Simulation summary

At the r2SCAN+U+rVV10 level, RbNaMnI₄ (P2₁/m, No. 11) shows a calculated least direct gap of 3.56 eV and a calculated band gap with spin-orbit coupling of 3.39 eV.
At the HSE06 level, Tl₂TiTeO₆ (R3, No. 146) shows a calculated least direct gap of 2.08 eV, a calculated band gap with spin-orbit coupling of 2.05 eV and a calculated least direct gap with spin-orbit coupling of 2.05 eV.
At the HSE06 level, KNa₂SbSe₄ (I4̄2m, No. 121) shows a calculated least direct gap of 2.41 eV, a calculated band gap with spin-orbit coupling of 2.37 eV and a calculated least direct gap with spin-orbit coupling of 2.37 eV.
According to HSE06, CsVMo₂O₈ (P3̄m1, No. 164) has a calculated least direct gap of 2.74 eV.
According to HSE06, Ag3RuF6 (P21/c) has a calculated least direct gap of 2.02 eV.
According to HSE06, K₃Li₂PbF₉ (P3̄m1, No. 164) has a calculated least direct gap of 3.89 eV, a calculated band gap with spin-orbit coupling of 3.92 eV and a calculated least direct gap with spin-orbit coupling of 3.92 eV.
According to HSE06, YCuSnSeS2 (Cmcm) has a calculated least direct gap of 2.17 eV, a calculated band gap with spin-orbit coupling of 1.69 eV and a calculated least direct gap with spin-orbit coupling of 2.13 eV.
At the HSE06 level, ordered Ba₁.₅Ca₀.₅PBr (Cm, No. 8) shows a calculated least direct gap of 2.00 eV and a calculated band gap with spin-orbit coupling of 1.95 eV.
At the r2SCAN+U level, LiSrPuCl₆ (P3̄1c, No. 163) shows a calculated least direct gap of 2.04 eV and a calculated band gap with spin-orbit coupling of 1.89 eV.
At the r2SCAN level, Li₃Mg₂AuO₆ (C2/m, No. 12) shows a calculated least direct gap of 2.50 eV and a calculated band gap with spin-orbit coupling of 2.36 eV.
At the r2SCAN+rVV10 level, C10H8Br2CdI2N2 (P21/c) shows a calculated least direct gap of 3.10 eV and a calculated band gap with spin-orbit coupling of 2.79 eV.
According to r2SCAN+U, Pu(SeO₃)₂ (P2₁/c, No. 14) has a calculated least direct gap of 1.69 eV and a calculated band gap with spin-orbit coupling of 1.73 eV.
According to r2SCAN, Bi₂ScRhO₆ (P2₁/c, No. 14) has a calculated least direct gap of 1.94 eV and a calculated band gap with spin-orbit coupling of 1.48 eV.
According to HSE06, NaBeSb (P6₃/mmc, No. 194) has a calculated least direct gap of 2.13 eV, a calculated band gap with spin-orbit coupling of 1.27 eV and a calculated least direct gap with spin-orbit coupling of 2.03 eV.
According to HSE06, RbCuHgF₆ (Imma, No. 74) has a calculated least direct gap of 2.87 eV and a calculated band gap with spin-orbit coupling of 2.77 eV.
At the HSE06 level, KAgLaCl5 (C2/c) shows a calculated least direct gap of 5.04 eV, a calculated band gap with spin-orbit coupling of 5.02 eV and a calculated least direct gap with spin-orbit coupling of 5.02 eV.
According to GW (G0W0@r2SCAN), inverse spinel MgGa2O4 (Imma) has a calculated least direct gap of 5.47 eV, a quasiparticle weight at valence top of 0.79, a quasiparticle weight at conduction bottom of 0.85, a calculated band gap with spin-orbit coupling of 5.47 eV and a calculated least direct gap with spin-orbit coupling of 5.47 eV.
At the HSE06 level, Ba₈Fe₈O₂₁ (P1, No. 1) shows a calculated least direct gap of 1.59 eV.
According to HSE06, Tl₂EuP₂S₇ (P1̄, No. 2) has a calculated least direct gap of 0.48 eV.
According to HSE06, C10H10FNO3S (P-1) has a calculated least direct gap of 2.49 eV and a calculated band gap with spin-orbit coupling of 2.49 eV.
At the HSE06 level, BaAuScTe₂Se (Cmcm, No. 63) shows a calculated least direct gap of 1.30 eV, a calculated band gap with spin-orbit coupling of 0.90 eV and a calculated least direct gap with spin-orbit coupling of 1.16 eV.
According to r2SCAN+rVV10, C10H18FN7STe (P-1) has a calculated least direct gap of 2.32 eV and a calculated band gap with spin-orbit coupling of 2.30 eV.
According to HSE06, CsNaSr2Cl6 (R3) has a calculated least direct gap of 6.47 eV and a calculated band gap with spin-orbit coupling of 6.41 eV.
According to HSE06, C12H20ClN5 (P-1) has a calculated least direct gap of 4.93 eV and a calculated band gap with spin-orbit coupling of 4.93 eV.